We ran r²SCAN on Cu₄Au₃Ga₄ (P1, No. 1) and found that its unscreened plasma energy of the conduction electrons is 6.04 eV, its minimum unscreened plasma energy over polarizations is 5.23 eV, its energy of the lowest plasmon mode is 13.46 eV, its localized surface plasmon resonance quality factor −ε1/ε2 at 633 nm is 1.8, its solar absorptance of an opaque sample is 22 % and its T_lum (film thickness 10 nm) is 30 %.
When Pd₃Bi₂As (Cmc2₁, No. 36) is calculated with r²SCAN, the unscreened plasma energy of the conduction electrons is 3.60 eV, the minimum unscreened plasma energy over polarizations is 2.90 eV, the energy of the lowest plasmon mode is 16.65 eV, the localized surface plasmon resonance quality factor −ε1/ε2 at 633 nm is 0.34, the solar absorptance of an opaque sample is 34 % and the T_lum (film thickness 10 nm) is 19 %.
When ordered W₀.₁₈₇₅Mo₀.₈₁₂₅ (Amm2, No. 38) is calculated with r²SCAN, the unscreened plasma energy of the conduction electrons is 7.95 eV, the minimum unscreened plasma energy over polarizations is 7.88 eV, the energy of the lowest plasmon mode is 11.02 eV, the solar absorptance of an opaque sample is 35 %, the T_lum (film thickness 10 nm) is 14 % and the spectral width of the hyperbolic regime is 0.00 eV.
We ran r²SCAN+rVV10 on SnAs (I4mm, No. 107) and found that its unscreened plasma energy of the conduction electrons is 7.28 eV, its minimum unscreened plasma energy over polarizations is 2.72 eV, its energy of the lowest plasmon mode is 15.82 eV, its onset of interband transitions is 1.18 eV, its solar absorptance of an opaque sample is 37 % and its T_lum (film thickness 10 nm) is 13 %.